Simulation summary

* TlPm3Te2 in C2/c: r2SCAN+rVV10 Λ_50 at 300 K (phonon BTE, r2SCAN) 48.8 nm, r2SCAN BTE 4ph share of heat-carrying phonon scattering at T = 300 K 11.9 %, κ_L enhancement of the isotopically pure crystal over natural abundance at 300 K in r2SCAN with van der Waals interactions 1.2 %